Computed values

PbHfO3 (lead hafnate) [P21/m] was studied in DFT-r2SCAN, where its cell length a equals 5.341 Å, its b-axis lattice constant equals 3.427 Å, its lattice parameter c equals 8.306 Å, its ρ_calc equals 9.677 g/cm3, its avg. NN distance rNN equals 2.142 Å and its lattice angle β of the conventional cell equals 101.8 °.

Within PET-OMat-S (machine-learned potential), Mg2ZnO3 [Immm] is found to have a mean atomic volume of 9.8 A^3/atom.

Within DFT-r2SCAN, AsP3 [R3] is found to have a theoretical band gap of 1.29 eV.

PtAl4 [I4/mmm] was studied in EAM (force field), where its G_VRH equals 39.72 GPa, its Young's modulus (Voigt–Reuss–Hill average) equals 105.7 GPa, its elastic tensor component C11 equals 179.4 GPa, its elastic tensor component C12 equals 75.95 GPa, its elastic tensor component C13 equals 80.04 GPa and its elastic tensor component C33 equals 119.6 GPa.

SiTe2 (silicon ditelluride) [Ibam] (+1.5% biaxial strain in the (001) plane) was studied in vdW-DF-cx (remark: without LO-TO splitting), where its top zone-centre optical mode equals 395 cm⁻¹.

Within DFT-r2SCAN, CsCaP [P4/nmm] is found to have a cell length a of 5.083 Å, a lattice parameter c of 8.102 Å, a ρ_calc of 3.236 g/cm3, an avg. NN distance rNN of 3.157 Å, a shortest P–neighbor distance in the first coordination shell of 2.899 Å and a d_max from P to its first coordination shell of 2.899 Å.

Within SCAN+rVV10, ZrSn2S5Se [Cm] (remark: doubtful) is found to have a hole conductivity effective mass (directional harmonic mean) of 0.412 m₀.

NaScH4 [Cmcm] was studied in GAM (remark: without LO-TO splitting), where its top zone-centre optical mode equals 1406 cm⁻¹.

Within PET-OMAD-S (machine-learned potential), pyrite-type GeN2 (remark: without LO-TO splitting) is found to have a top zone-centre optical mode of 991 cm⁻¹.

Within rev-vdW-DF2, Ca3Zn2Ga [P4/mmm] (+1% biaxial strain in the (100) plane) is found to have a density of electronic states g(E) within roughly 0.2 eV on either side of the Fermi level of 0.544 states/eV per atom, an E(ε) − E(0) of 0.834 meV atom⁻¹ and a mean biaxial stress (tension positive) of 0.694 GPa.

Within DFT-HSE06, Sr3CaN2F2 [R-3m] (remark: doubtful) is found to have a hole conductivity effective mass (directional harmonic mean) of 2.208 m₀.

HfCu [P4/nmm] (on the lattice of HfPd) was studied in r2SCAN+rVV10, where its theoretical band gap equals 0.00 eV.

DyAlO3 (dysprosium aluminate) [R-3c] was studied in DFT-PBEsol (remark: doubtful), where its lattice parameter c equals 12.62 Å.

Within DFT-PBEsol, NaLiSe [R-3m] is found to have an electron effective mass of 0.24 m₀.

GaAl4N2P3 [I-4m2] (+0.8% biaxial strain in the (001) plane) was studied in PET-OMat-S (machine-learned potential), where its E(ε) − E(0) equals 0.884 meV atom⁻¹ and its mean biaxial stress (tension positive) equals 1.127 GPa.

Within DFT-r2SCAN, CdIn2SiO6 [R3] is found to have a ρ_calc of 6.763 g/cm3, an avg. NN distance rNN of 1.913 Å, a cell length a of 5.308 Å, a lattice parameter c of 14.07 Å and a ⟨dNN⟩ (Si site, 6-fold coordination) of 1.821 Å.